{"formula": "BaB8O6", "sg": "C2/m", "case": "temperature: 300", "xc": "Boltzmann equation in r²SCAN", "mean lattice thermal conductivity at 300 K by the Boltzmann equation in r2SCAN [W/(m K)]": 4.08}